crystal, system, functional, remark, C_Q (e²qQ/h) of ¹⁷O [MHz]
amorphous phase of In-Ga-Zn-O with 2:3:1 cation stoichiometry, "O atom (bonded to 2 In and 1 Zn; to 2 In, 1 Ga and 1 Zn without the defect; 2.61 Å from the defect) at an O vacancy with one H 3.4 Å away (charge -1; as H on metal; the missing O was bonded to 2 In, 1 Ga and 1 Zn; the metals nearest to the vacant site are In at 1.5 Å, In at 1.8 Å, In at 2.6 Å, In at 2.8 Å and Ga at 3.4 Å)", LAK on r²SCAN geometries, "such values missed their lab check; a learned potential made the glass; metals trap two of the electrons, and in HSE06 such forms are almost never as stable as charge +1", 4.25